HSE06+D3(BJ) predicts that monoclinic Pt₂S₂SeTe in #6 has a B_0 of 82 GPa.

PET-OMat-S (machine-learned potential) predicts that monoclinic Ti₄Te₃Se in #5 has a B_0 of 95 GPa.

PBEsol gives rhombohedral In₅N₂P₃ in #160 a B_0 of 80 GPa.

EAM (force field) gives orthorhombic CuAl₅ in #47 a B_0 of 90 GPa.

HSE06 gives tetragonal RuTaO₄ in #109 a B_0 of 258 GPa.

LDA predicts that hexagonal BaCaBO₃F in #174 has a B_0 of 93 GPa.

SevenNet-0 (machine-learned potential) predicts that Sc4NO3 in Pm-3m has a B_0 of 186 GPa.

PBEsol gives hexagonal HfZrSbN in #187 a B_0 of 161 GPa.

HSE06+D3(BJ) predicts that triclinic Y₂Cl₂I₃Br in #1 has a B_0 of 12 GPa.

HSE06 gives monoclinic Ca₃MgPAsI₂ in #6 a B_0 of 31 GPa.

r2SCAN predicts that tetragonal Ru₃InSiGe in #139 has a B_0 of 216 GPa.

PET-OMat-S (machine-learned potential) gives HfAuAl in P63/mmc a B_0 of 122 GPa.

PBEsol predicts that tetragonal ScAu₄Zn₃ in #123 has a B_0 of 131 GPa.

PBEsol predicts that orthorhombic Cd₃SSeTe in #44 has a B_0 of 51 GPa.

PBEsol predicts that monoclinic Ca₅MgSe₆ in #8 has a B_0 of 36 GPa.

PBEsol predicts that tetragonal Cs₂SiCl₅Br in #107 has a B_0 of 11 GPa.

PBEsol gives Sc2AuZn in P4/mmm a B_0 of 102 GPa.

PBEsol gives orthorhombic ZnAlPO in #29 a B_0 of 96 GPa.

PBEsol predicts that triclinic Zn₂SnSiBiAs₃ in #1 has a B_0 of 59 GPa.

LDA predicts that trigonal K₂PbSnAs₂ in #156 has a B_0 of 30 GPa.

PET-OMAD-S (machine-learned potential) gives tetragonal BeZn₃S₄ in #121 a B_0 of 80 GPa.

PET-OMAD-S (machine-learned potential) predicts that tetragonal NbTa₃ in #123 has a B_0 of 168 GPa.

r2SCAN predicts that tetragonal TiMo₃ in #123 has a B_0 of 231 GPa.

PBEsol gives tetragonal Na₄GaI₅ in #87 a B_0 of 18 GPa.

optPBE-vdW predicts that tetragonal HfFeNiSi₂ in #119 has a B_0 of 179 GPa.

PBEsol predicts that monoclinic InAl₂GaN₂Sb₂ in #6 has a B_0 of 83 GPa.

PET-MAD-S 1.6 (machine-learned potential) predicts that orthorhombic GaAl₃SbAs₃ in #25 has a B_0 of 62 GPa.

MACE-MPA-0 (machine-learned potential) predicts that triclinic Zn₄Al₃GaAs₄O₄ in #1 has a B_0 of 84 GPa.

PET-OMAD-S (machine-learned potential) predicts that TiRhSn in P63/mmc has a B_0 of 159 GPa.

LDA predicts that tetragonal Ca₃SnS₄ in #123 has a B_0 of 66 GPa.

PET-MAD-S 1.6 (machine-learned potential) gives hexagonal ZrTiSi in #189 a B_0 of 116 GPa.

PBEsol gives orthorhombic In₄AuSb₄As in #44 a B_0 of 48 GPa.